First-principles data

We ran GFN1-xTB (tight binding) on 4H-silicon carbide (P63mc) (+2.4% shear, axes [1-100] and [0001]) and found that its hole eff. mass (directional harmonic avg.) is 1.006 m_0, its strain energy E_s is 2.317 meV per atom and its shear stress τ is 2.733 GPa. Experiment gives unstrained SiC (4H, P63mc) a hole mass of 1 m_e (density-of-states).